Simulation summary

1. amorphous SiO2 network averaging 1/6 OH group per Si atom (model stoichiometry Si36O75H6), reaction Si-OH + H2S → Si-SH + H2O of one molecule with one Si-OH bond, at one 1.62 Å bond picked for a low product, with the attacked Si bonded to 4 O, and the leaving O to 1 H and 1 Si at an angle of 118° to the bond: PBE0-D3(BJ) on r²SCAN+rVV10 geometries (remark: the same calculation in r2SCAN+rVV10 missed its lab check on reaction energies; the glass is a bond-switching model) reaction energy E_rxn (w.r.t. the isolated molecule and bare glass, by-product outgassed, negative if downhill) 0.40 eV
2. amorphous In-Ga-Zn-O (In:Ga:Zn = 2:1:3), O atom (bonded to 1 In, 1 Ga and 1 Zn; to 2 In, 1 Ga and 1 Zn without the defect; 2.65 Å from the defect) at interstitial H (charge -1; as H on metal; nearest metals Ga at 1.6 Å, In at 2.1 Å, In at 2.9 Å, Zn at 3.4 Å and Ga at 3.7 Å): r²SCAN (remark: not checked against measurements; a learned potential made the glass; usually not the lowest form at this charge; includes a lasting rearrangement of the glass; without the cell's charged background, about 0.2 eV higher per unit of positive charge; with the core hole its sign may differ) initial-state ΔBE(O 1s) vs. the O mean in the defect-free film -0.13 eV, O 1s binding energy shift in the initial-state approximation, relative to the same atom without the defect -0.49 eV
3. amorphous In-Ga-O with In:Ga = 1:1, In atom (neighbours O at 2.07, 2.09, 2.21, 2.22, 2.26 and 2.47 Å; nearest metal Ga at 2.95 Å; 3.39 Å from the defect) at an O vacancy (charge +2; the missing O was bonded to 1 In and 2 Ga; nearest metals Ga at 1.8 Å, Ga at 2.3 Å, In at 2.5 Å, In at 3.1 Å and In at 3.4 Å): r²SCAN (remark: not checked against measurements; a learned potential made the glass; without the cell's charged background, about 0.2 eV higher per unit of positive charge; with the core hole its sign may differ) initial-state ΔBE(In 1s) vs. the In mean in the defect-free film 0.01 eV, In 1s binding energy shift in the initial-state approximation, relative to the same atom without the defect -0.33 eV
4. amorphous In-Zn oxide (In:Zn = 1:2), O atom (bonded to 1 In and 3 Zn; 2.64 Å from the defect) at two interstitial H from a split H2 (charge 0; as one H on metal and a hydroxyl; the metals nearest to either H are Zn at 1.6 Å, Zn at 2.4 Å, Zn at 2.4 Å, Zn at 2.5 Å and In at 2.6 Å): r²SCAN (remark: not checked against measurements; a learned potential made the glass; with the core hole its sign may differ) initial-state ΔBE(O 1s) vs. the O mean in the defect-free film 0.10 eV, O 1s binding energy shift in the initial-state approximation, relative to the same atom without the defect 0.07 eV
5. reaction Ir(hfac)(CO)2* → Ir(CO)2* + hfac* on Ir(111) precovered with 4.3 C2H5 per nm², 1.61 nm² cell, hfac: hexafluoroacetylacetonate: RPBE//rev-vdW-DF2 (remark: the barrier may be too high, as the path starts above the reactants' lowest state; the reactant is unbound in this method, so this means little) activation barrier relative to the adsorbed reactant 3.01 eV
6. amorphous Ga-Zn oxide (Ga:Zn = 2:1), 12 O atoms (those within 4 Å of the defect) at an O vacancy (charge 0; the missing O was bonded to 2 Ga and 1 Zn; nearest metals Ga at 1.6 Å, Zn at 1.8 Å, Ga at 2.3 Å, Ga at 2.5 Å and Zn at 3.4 Å): r²SCAN (remark: not checked against measurements; a learned potential made the glass) average initial-state O 1s core-level binding energy shift relative to the same atoms in the defect-free structure 0.16 eV
7. Sb_Zr in a-ZrB2, mean over sites: r²SCAN (remark: not checked against measurements; a learned potential made the glass; sites were chosen for an easy hop of the host's atom) Em into a neighbouring V_Zr 1.01 eV
8. (0001) face of bare rhenium, ordered monolayer of the amine C10H6F17N (R-NH2 → RNH2*, R = 1H,1H,2H,2H-perfluorodecyl), 2.54 molecules per nm², 1 per cell: r²SCAN+rVV10 on rev-vdW-DF2 geometries (remark: this kind of calculation missed its lab check; such changes were mostly too negative) overlayer-induced change in work function ΔW -1.39 eV
9. gaseous Cu(CNMe), name: (methyl isocyanide)copper: G0W0@ωB97X-D3(BJ)//ωB97X-D3(BJ) (remark: not checked against measurements) ionisation energy of occupied level 1, counted from the highest, degenerate levels grouped 5.3 eV, ionisation energy of occupied level 2, counted from the highest, degenerate levels grouped 8.3 eV, ionisation energy of occupied level 3, counted from the highest, degenerate levels grouped 8.7 eV, ionisation energy of occupied level 4, counted from the highest, degenerate levels grouped 9.0 eV, ionisation energy of occupied level 5, counted from the highest, degenerate levels grouped 13.7 eV, ionisation energy of occupied level 6, counted from the highest, degenerate levels grouped 14.6 eV
10. N on O's site in amorphous In-Ga-Zn oxide (In:Ga:Zn = 1:1:2), at an O site originally bonded to Zn at 1.98 Å, In at 2.11 Å, Zn at 2.13 Å, In at 2.21 Å: HSE06 (relaxed in HSE06) (remark: a learned potential made the glass; not checked against measurements, and a related check on crystals missed; one site in one model) V_O filling energy per ½N2 (charge +2 vacant, -1 occupied, εF at the CBM, negative if energy is released) -0.34 eV
11. amorphous In-Ga-Zn-O (In:Ga:Zn = 5:1:3), O atom (neighbours Ga at 1.88 Å (which has 5 O), Zn at 1.94 Å (5 O), Zn at 2.03 Å (4 O), In at 2.31 Å (6 O); 2.54 Å from the defect) at interstitial H (charge -1; as H on metal; nearest metals Zn at 1.7 Å, Zn at 1.9 Å, In at 2.3 Å, Ga at 2.4 Å and Zn at 3.1 Å): HSE06 on r²SCAN geometries (remark: such values missed their lab check; a learned potential made the glass; usually not the lowest form at this charge) ¹⁷O quadrupolar coupling constant C_Q 1.62 MHz, electric-field-gradient (EFG) asymmetry η 0.59
12. diffusion of the interstitial B along the (114)[1-10] symmetric tilt grain boundary in C11b MoSi2: GGA-PBEsol (remark: not checked against measurements) migration barrier Em, [22-1] direction 1.90 eV
13. oxygen vacancy near the HfO2/GaN(0001) interface, 3.3 Å into the amorphous HfO2 from interface 1, the Ga face, (0001), of GaN against HfO2, at a site bonded to 4 Hf, Fermi level at the VBM of GaN, against O2 molecules: HSE (remark: one site in one model; not checked against measurements) formation energy of the defect with charge q = +1 3.52 eV, formation energy of the defect with charge q = -1 10.35 eV
14. rearranged form of amorphous SiO2 with OH, one impact of a neutral 25 eV Ar atom, incident along the normal, on a line that passes 1.06 Å from O 2.2 Å below the top and 1.50 Å from Si 2.4 Å below the top, slab at 0 K, depths below the host's highest atom, negative above it: r²SCAN molecular dynamics (remark: one trajectory, not a mean; a learned potential made the glass) shortest projectile–atom distance in the 1.2 fs snapshot 3.35 angstrom, shortest projectile–atom distance in the 7.1 fs snapshot 2.91 angstrom, shortest projectile–atom distance in the 13 fs snapshot 2.33 angstrom, shortest projectile–atom distance in the 19 fs snapshot 1.88 angstrom, shortest projectile–atom distance in the 22.9 fs snapshot 1.80 angstrom, shortest projectile–atom distance in the 27.1 fs snapshot 1.93 angstrom
15. reaction Ti(C6H6)2* → Ti(cyclo[CCHCHCHCHCH])(C6H6)* + H* on N/Ti-terminated TiN(100): optB88-vdW//rev-vdW-DF2 (remark: the same calculation in rev-vdW-DF2 missed its lab check; the barrier may be too low, as DFT didn't follow the whole path) activation barrier relative to the adsorbed reactant 0.99 eV, apparent activation energy relative to the gas-phase reactant -0.10 eV
16. Hf-O bond breaking by HF(aq) in HfO2 modeled as a Hf(OH)3-OHf(OH)3 cluster, 6 further explicit waters, etchant at 1 mol/L, a path on which the metal first binds the new group: r²SCAN-D4/SMD//B3LYP-D4 (remark: this method missed its lab check; the metal has fewer neighbors than in many solids, so may react far more easily than its film; the metal may hold too few waters; ωB97M-V's barriers on metals are below measured ones; forms with a further bridge, which can be much lower, were left out) effective activation Gibbs energy at 25 °C (maximum rise above the lowest preceding minimum, reactants included) 52.1 kJ/mol, lg(k/s⁻¹) per bond from Eyring theory at 25 °C and c(etchant) = 1 mol/L 3.7